crystal  symmetry  method  alloy formation enthalpy from the Immm parent compounds Ti3Fe and Ti3Co [meV atom⁻¹]
Ti6FeCo  C2/m  RPA@r2SCAN  3.543